{"compound": "orthorhombic InGa4AlP6", "space_group": "No. 25", "method": "PET-MAD-S 1.6 (machine-learned potential)", "bulk modulus [GPa]": 76}
{"compound": "EuPd2Si2", "space_group": "P4/nmm", "method": "MACE-MPA-0 (machine-learned potential)", "bulk modulus [GPa]": 99}
{"compound": "hexagonal Ta2IrAl3", "space_group": "No. 194", "method": "MACE-MPA-0 (machine-learned potential)", "bulk modulus [GPa]": 192}
{"compound": "rhombohedral BaPbCl", "space_group": "No. 166", "method": "r2SCAN+D3(BJ)", "bulk modulus [GPa]": 34}
{"compound": "Y3Sc3Al2N8", "space_group": "R3m", "method": "PET-OMAD-S (machine-learned potential)", "bulk modulus [GPa]": 191}
{"compound": "orthorhombic carbon bisulfide", "space_group": "No. 64", "system": "at p = 4 GPa", "method": "r2SCAN+D3(BJ)", "bulk modulus [GPa]": 28}
{"compound": "Zr2GeC MAX phase", "method": "r2SCAN meta-GGA", "bulk modulus [GPa]": 152}
{"compound": "ZnHfNbC", "space_group": "P2/m", "system": "on the lattice of MgHfNbC", "method": "r2SCAN meta-GGA", "bulk modulus [GPa]": 79}
{"compound": "orthorhombic Pb2MgSbBi", "space_group": "No. 36", "system": "same cell size and shape as Ca2MgSbBi", "method": "GGA-PBEsol", "bulk modulus [GPa]": 39}
{"compound": "hexagonal TaTiIr6", "space_group": "No. 187", "method": "MACE-MPA-0 (machine-learned potential)", "bulk modulus [GPa]": 346}
{"compound": "tetragonal Ca2MgAg4Cd3", "space_group": "No. 115", "method": "r2SCAN meta-GGA", "bulk modulus [GPa]": 54}
{"compound": "cubic AgW3", "space_group": "No. 225", "method": "EAM (force field)", "remark": "doubtful: the cell is unstable against strain in DFT", "bulk modulus [GPa]": 283}